{"formula": "bare amorphous InGaZnO4", "case": "N atom (in C2H6N; bonded to 2 C, and to Ga of the surface) of the adsorbed product of the step Ta(NMe2)5 → Ta(NMe2)4* + NMe2*, coverage 0.86 per nm²", "xc": "PBEsol ΔSCF on r2SCAN+rVV10 geometries", "remark": "not checked against measurements; one small patch, and a learned potential made the glass; the product may have lower forms", "core-level N 1s binding-energy shift (relative to N bonded to 2 C and Ta in gaseous Ta(NMe2)5, the mean over its unlike such atoms) [eV]": 1.05}
{"formula": "gaseous GaMe(OH2)", "case": "name: aqua(methyl)gallium", "xc": "binary-encounter-Bethe (BEB) theory on Hartree-Fock orbitals with an ωB97M-V threshold", "remark": "not checked against measurements", "total EI cross section (8 eV) [Å²]": 0.237, "total EI cross section (10 eV) [Å²]": 0.925, "total EI cross section (12 eV) [Å²]": 1.51, "total EI cross section (15 eV) [Å²]": 2.50, "total EI cross section (20 eV) [Å²]": 4.39, "total EI cross section (30 eV) [Å²]": 6.89}